With PET-MAD-S 1.6 (machine-learned potential), we obtain for TaNbAs2 [Pc] a cell volume per atom of 17.5 Å^3/atom.

With r2SCAN, we obtain for CrGeAl₂ [I4/mmm] (at 5 gigapascals) a density of states within about 0.4 eV of the Fermi energy of 0.384 states/eV per atom and a maximum site-projected spin moment of 2.599 μB.

Calculations on Hf4TeSe3 [C2] (+0.8% biaxial strain in the (010) plane) with r2SCAN yield a longest Se bond length in the first coordination shell of 2.787 Å and a lattice strain perpendicular to the (010) planes of -0.712 %.

Calculations on InSb₂Se₄ [Cm] (R3m-type ordering) with optB88-vdW (remark: doubtful: it includes the strain energy of another functional's geometry) yield a relative energy taking the C2/m atomic ordering with 40% unlike-species pairs as zero of 23.05 meV per atom.

Calculations on Ti₄NbCN₄ [R3m] with BEEF-vdW (remark: doubtful: it includes the strain energy of another functional's geometry) yield a ΔE_f of -1.37 eV per atom.

Calculations on Mn₂Fe₃Ni₃ [R-3m] with PBEsol (remark: doubtful) yield a cell volume per atom of 10.3 Å^3/atom.

With r2SCAN, we obtain for TiAu₄ [I4/m] ([110] axis strained uniaxially by -1.5%) a c-axis lattice parameter of 4.016 Å, a density of 16.42 g/cc, an average nearest-neighbour interatomic distance of 2.810 Å, a minimum first-shell distance around Au of 2.801 Å, a longest Au bond length in the first coordination shell of 3.037 Å and a mean transverse strain ε_trans of 0.601 %. In experiments on unstrained TiAu4 (tI10, I4/m), a = 6.485, c = 4.002 Å.

With PBEsol, we obtain for Lu₂OS₂ [P2₁/c] a ΔE_f of -2.62 eV per atom.

With BEEF-vdW, we obtain for TiPt₂Ni [I4/mmm] a ΔE_f of -0.73 eV per atom.

With HSE06, we obtain for AlGaTeSSe [Pc] ([100], [010] shear strain component = +1.12%) a theoretical E_g (direct) of 2.893 eV.

Calculations on Rb₃ClBr₂ [P-3m1] (at the lattice parameters of Cs₃ClBr₂) with HSE06 yield an elastic tensor component C33 of 12.25 GPa, an elastic tensor component C44 of 4.32 GPa, a Hill-averaged Poisson ratio of 0.172, an isotropic aggregate V_P of 2.082 km/s, a speed of sound (shear waves, polycrystal) of 1.311 km/s and an elastic-constant Debye temperature T_D of 118.6 K.

With r2SCAN+D3(BJ), we obtain for Hf₂VS₂Se₄ [P-3m1] ([0001] axis strained uniaxially by +1.6%) an a of 3.612 Å, a c-axis lattice parameter of 18.30 Å, a density of 6.328 g/cc, an average nearest-neighbour interatomic distance of 2.559 Å, a minimum first-shell distance around S of 2.525 Å and a longest S bond length in the first coordination shell of 2.525 Å.

Calculations on RuPdGe₂Si₂ [R-3m] with SevenNet-l3i5 (machine-learned potential) yield a cell volume per atom of 16.6 Å^3/atom.

Calculations on AuIn₂ [Pnma] (under biaxial strain of +2% in the (010) plane, other dimensions fixed) with SOGGA11 yield a density of states within about 0.4 eV of the Fermi energy of 0.394 states/eV per atom.

Calculations on InAl₅As₄Sb₂ [P3m1] with SOGGA yield a cell volume per atom of 25.5 Å^3/atom.

Calculations on YSi2 [P6/mmm] (+1.12% shear strain between [1-100] and [11-20]) with LDA yield a density of states within about 0.2 eV of the Fermi energy of 0.582 states/eV per atom and a mean carrier speed at the Fermi energy of 6.881 10⁵ m/s.